Computed values

Crystal	Space group	Case	Functional	Remark	Result
CdAlBiTe	Cm	-	r2SCAN+D3(BJ)-ATM	-	mean atomic volume 33.1 Å³ per atom
SrAu2SiS3Se	P1	-	DFT (PBEsol)	-	E_form -0.78 eV/atom
RaSrSeTe	R3m	-	DFT (PBEsol)	-	calculated band gap 1.65 eV
SrAg6F8	R-3	[1-100] axis strained uniaxially by +3%	hybrid DFT (HSE06)	-	calculated min. direct gap 2.444 eV
AlBAs2	R3m	-3% strain along the [1-100] axis, no transverse cell relaxation	DFT (PBEsol)	doubtful: the smearing may have much effect on the result; without LO-TO splitting	top zone-centre optical mode 639 cm^-1
Nb6RhGa	Pm-3	-	SOGGA	-	mean atomic volume 16.5 Å³ per atom
Cd4Hg2S3TeSe2	Cm	-	DFT (r2SCAN)	-	highest Γ-point phonon frequency of the simulation cell 277.7 cm^-1; mixing energy relative to Cd4Hg2S3Te3 and Cd4Hg2S3Se3 in the Cm structure 8.948 meV per atom
Mg2CuAlSe4	I-42m	-	PBEsol+D3	doubtful: it includes the strain energy of another functional's geometry	E_form -0.89 eV/atom
LiCaP	P-62m	-	hybrid DFT (HSE06)	-	calculated min. direct gap 2.194 eV; harmonic average of the effective mass of holes over crystal directions 0.352 m0
W3Mo2C5	P-6m2	-	hybrid DFT (HSE06)	-	mean atomic volume 10.2 Å³ per atom
VNi6Bi	P4/mmm	biaxial ε_∥ = -1%, (001) plane	hybrid DFT (HSE06)	without LO-TO splitting	top zone-centre optical mode 290 cm^-1
MoVS4	P2/m	-	BEEF-vdW	doubtful: it relaxed to a cell whose proportions differ from the given one's by over 8%	mean atomic volume 19.1 Å³ per atom